First-principles data

With r2SCAN, we obtain for monoclinic ordered PtNiGe0.5Si1.5 (space group Pm, no. 6) (+0.5% strain applied along the [010] axis) a N(E) within ~0.2 eV of EF of 0.220 states/eV per atom.